compound & system & functional & remark & result \\
\hline
isolated neutral V–Sb diatomic system & lowest-lying state found, measured from the free-atom dissociation limit & scalar-relativistic CCSD(T) & not checked against measurements & interatomic potential at 0.3 Å 7622.2 eV; interatomic potential at 0.35 Å 5139.3 eV; interatomic potential at 0.4 Å 3603.2 eV; interatomic potential at 0.45 Å 2615.0 eV; interatomic potential at 0.5 Å 1938.8 eV; interatomic potential at 0.6 Å 1063.5 eV \\
isolated neutral N–Re diatomic system & lowest-lying state found, measured from the free-atom dissociation limit & scalar-relativistic Hartree-Fock & not checked against measurements; lacks spin-orbit coupling, which matters here & interatomic potential at 1.4 Å 2.822 eV; interatomic potential at 1.5 Å 1.048 eV \\